formula; space group; system; theory; remark; formation energy [eV]
Mg2NSnY; P4/mmm; neutral Sn on the Mg site (Sn(Mg)), 30-atom cell, from the pure elements; HSE06; doubtful: it includes the strain energy of another functional's geometry; 2.4
Fe6MgP4; P-6m2; neutral Fe vacancy defect (Vac(Fe)) (4-fold site), 33-atom cell, from the pure elements; r²SCAN; -; 0.6
MgPb7Se8; P-1; neutral Se vacancy defect (Vac(Se)) (site 2 of 4), 32-atom cell, from the pure elements; HSE06; doubtful: it includes the strain energy of another functional's geometry; 2.4
NSi3Ti5; P6_3/mcm; neutral N on the Si site (N(Si)), 36-atom cell, from the pure elements; GGA-PBEsol; -; 1.1
Sc2Au3In; P-3m1; neutral Au-on-In antisite, 36-atom cell, from the pure elements; r2SCAN+SOC; doubtful: it includes the strain energy of another functional's geometry; 0.2
TiIrRhGa; I-4m2; neutral Ga vacancy, 32-atom cell, from the pure elements; PET-MAD-S 1.6 (machine-learned potential); -; 2.4
Mg3Pb3S4Se2; C2; neutral Se on the S site (Se(S)) (3-fold site), 36-atom cell, from the pure elements; PET-OMat-S (machine-learned potential); -; 0.2
Hf3Se2Te4; P3m1; neutral Hf vacancy defect (Vac(Hf)) (site 2 of 3), 36-atom cell, from the pure elements; LDA; doubtful: it includes the strain energy of another functional's geometry; 4.6